Computed values

Formula & Space group & Functional & net magnetic moment μ [μ_B/atom] \\
\hline
Mn$_{2}$Se$_{3}$ & R-3, No. 148 & DFT-PBEsol & 0.00 \\